First-principles data

PBEsol ΔSCF on r2SCAN+rVV10 geometries predicts that a surface Ta atom (bonded to 5 N, and to S of the adsorbate; 0.1 Å below the adsorbate-free surface's top heavy atom) beside reacted SF4 (split into S (on Ta) and 4 × F (on Ta)) on distorted form of the adsorbate-free c-TaN(100) surface (areal coverage of 0.65 per square nanometer) (remark: its lab check passed, but had no case like this; the thin slab distorts; the surface is metastable, as it has a lower form; the slab is probably too thin, so it may be 0.4 eV off; its calibration, in a metal, may not carry over; other products may be lower) has a Ta 4f7/2 binding energy (referenced to the Fermi level, calibrated to one measured line) of 24.17 eV.

r2SCAN ΔSCF on r2SCAN+rVV10 geometries gives a surface Ta atom (bonded to 10 Ta, and to N of the adsorbate; 0.2 Å above the adsorbate-free surface's top heavy atom; one of 2 alike) beside reacted N2O (split into N2 (on Ta) and O (on Ta)) on adsorbate-free Ta(110) (areal coverage of 0.81 per square nanometer) (remark: other products may be lower) a Ta 4f7/2 binding energy (referenced to the Fermi level, calibrated to one measured line) of 22.49 eV, a XPS chemical shift of Ta 4f7/2 from the substrate component of 0.92 eV, a Ta 4f7/2 CLS in the initial-state approximation, relative to the substrate peak of 0.97 eV and a final-state term of ΔEB(Ta 4f7/2) relative to the substrate peak of -0.05 eV.